First-principles data

Formula & Case & Method & Remark & log10 of the pseudo-first-order rate constant (s⁻¹) for reaction of a free site with the gas at 1 Torr and 100 °C & log10 of the pseudo-first-order rate constant (s⁻¹) for reaction of a free site with the gas at 1 Torr and 200 °C & log10 of the pseudo-first-order rate constant (s⁻¹) for reaction of a free site with the gas at 1 Torr and 300 °C & log10 of the pseudo-first-order rate constant (s⁻¹) for reaction of a free site with the gas at 1 Torr and 400 °C & log_10 k(100 °C) for barrier crossing by the adsorbed reactant (k in s⁻¹) & log_10 k(200 °C) for barrier crossing by the adsorbed reactant (k in s⁻¹) \\
\hline
α-cristobalite SiO$_{2}$(101) surface with 4.9 single silanol groups/nm² & reaction O-BMe2* + NH3 → O-BMe(NH2)* + CH4 (co-reactant's ligand exchange; following O-H* + BMe3 → O-BMe2* + CH4; the grafted B is bonded to one O of the surface), simulation cell of area 1.63 nm² & transition-state theory on RPBE//r2SCAN+rVV10 & r2SCAN+rVV10 missed its lab check on barriers & -15.6 & -12.5 & -10.4 & -9.0 & -8.7 & -4.4 \\